| formula | space group | functional | formation energy [eV/atom] |
|---|---|---|---|
| xenotime YPO₄ | - | MACE-MPA-0+D3(BJ) (machine-learned potential) | -3.27 |
| hexagonal tantalum tungsten selenide TaWSe₄ | P-6m2 | rev-vdW-DF2 | -0.70 |